- SrMg2Ag4 in I4/mmm, no. 139, (100) surface, 7.2 Å thick layer: DFT-r2SCAN surface energy 0.95 J/m²
- aluminum arsenate in Cmmm, no. 65, (100) surface, 9.0 Å thick layer: DFT (LDA) work function φ 7.89 eV
- ordered Rb1.5K0.5AgSb in Pm, no. 6, substitutional sodium impurity at the potassium site (Na_K), substituted fraction x = 1/4: DFT-r2SCAN substitutional energy 0.32 eV
- Ti6N in P-31m, no. 162, neutral titanium vacancy defect (Vac_Ti), supercell size: 28 atoms, chemical potential limit: N-rich: DFT (LDA) (remark: doubtful: it includes the strain energy of another functional's geometry) defect formation enthalpy ΔH_f 2.55 eV
- In3Se2S2 in R3m, no. 160, neutral sulfur vacancy defect (Vac_S) (site 1 of 2), supercell of 28 atoms: vdW-DF2 density of electronic states g(E) within roughly 0.4 eV on either side of the Fermi level 0.229 states/eV per atom
- ordered Al0.5Ga0.5BiO4 in Immm, no. 71: DFT-r2SCAN Voigt–Reuss–Hill shear modulus 91.47 GPa, Hill Young's modulus E_H 235.7 GPa, E_mix (ref. GaBiO4 and AlBiO4, both Cmmm) 1.608 meV atom⁻¹, ν_H 0.288, longitudinal wave speed c_L in a polycrystal 6.308 km/s, transverse sound velocity v_t of the polycrystalline aggregate 3.439 km/s
- ordered Si0.5Ge0.5 in P-6m2, no. 187: DFT (LDA) volume per atom 20.6 Å³ per atom
- EuNiSi2 in Cmcm, no. 63, (001) surface, 8.0 Å thick layer: DFT-HSE06 (remark: not the ground state) density of electronic states g(E) within roughly 0.2 eV on either side of the Fermi level 0.332 states/eV per atom, spin polarization near the Fermi level 9.13 %, maximum site-projected spin moment 6.944 μB
- Cu2ZrS3 in P21/m, sheet, 2 layers: rVV10 (remark: doubtful: the cells may differ in a second way, such as a distortion that only some of them made, so their differences needn't come from the stated change) ionisation energy 5.29 eV
- HfMn2P2 in I4/mmm, (100) surface, 3.8 Å film: PBEsol+SOC calculated electronic band gap 0.00 eV
- FeAsTe in P21/c, no. 14, (010) surface, 6.0 Å thick layer: HSEsol calculated electronic band gap 1.14 eV
- Ba6CaMg, (100)-oriented slab, thickness ≈ 10 Å, indexed as {110} in the underlying tetragonal cell: DFT-r2SCAN calculated electronic band gap 0.00 eV
- BaLaAu4 in I-4m2, no. 119, (100) surface, 4.2 Å thick layer: DFT-PBEsol surface energy 0.81 J/m²
- K2AgVS4 in Fddd, no. 70: DFT-PBEsol calculated electronic band gap 1.27 eV
- Ge2Si5C in P3m1, no. 156, substitutional gallium impurity at the silicon site (Ga_Si) (site 3 of 5), dopant: Ga, 20%: DFT-r2SCAN unit-cell parameter a 3.671 Å, unit-cell edge length c 12.68 Å, mean dopant-site bond length (CN = 4) 2.428 Å, relative change in volume per atom 0.701 %
- Mg2La3Au3Sn in Amm2, no. 38: DFT-PBEsol (remark: without LO-TO splitting) highest-frequency Γ mode without LO–TO splitting 251 cm-1
- Ca5Sn3H in Fmmm, no. 69, neutral hydrogen vacancy defect (Vac_H), 36-atom supercell, referenced to the pure elements: DFT-HSE06 (remark: doubtful: it includes the strain energy of another functional's geometry) defect formation enthalpy ΔH_f 0.74 eV
- Cs2UI4Br2 in I4/mmm, no. 139: DFT-r2SCAN maximum site-projected spin moment 2.115 μB
- ScIrAl2, (001)-oriented slab, thickness: approx. 14 Å, indexing: ordered cell, substitution: Si for outermost Al: DFT-PBEsol density of electronic states g(E) within roughly 0.2 eV on either side of the Fermi level 0.496 states/eV per atom
- ordered Ga0.375Al0.625As in Cm, no. 8, neutral aluminum vacancy defect (Vac_Al) (site 2 of 4), 32-atom supercell, referenced to the pure elements: DFT-r2SCAN defect formation enthalpy ΔH_f 4.35 eV
- CuIn in C2/m, no. 12, substitutional germanium impurity at the indium site (Ge_In) (next to 6 Cu and 6 In), substituted fraction x = 1/15: DFT-PBEsol density of electronic states g(E) within roughly 0.4 eV on either side of the Fermi level 0.260 states/eV per atom
- Nb4IrPd3Si4 in Pm, no. 6, substitutional germanium impurity at the silicon site (Ge_Si) (site 4 of 4), substituted fraction x = 1/8: SevenNet-l3i5 (machine-learned potential) substitutional energy 0.78 eV
- TaNbMoCr in F-43m, (110) surface, 6.6 Å film: DFT-PBEsol work function φ 4.75 eV
- ordered In0.5Ga0.125Al0.375N in Cm, no. 8, neutral nitrogen vacancy defect (Vac_N) (site 6 of 8), 32-atom supercell, referenced to the pure elements: r2SCAN+rVV10 defect formation enthalpy ΔH_f 2.11 eV